Computed values

zinc-blende GeSi [F-43m], Ir on Si's site, ordered model, charge +1 by HSE06 (partly with r²SCAN force constants) + T-matrix (remark: not checked against measurements; from a small supercell, whose images affect the defect strongly; the real, disordered material conducts heat much less well) => lowest resonant phonon-scattering frequency, sharp or broad, from the scattering phase shifts 2.0 THz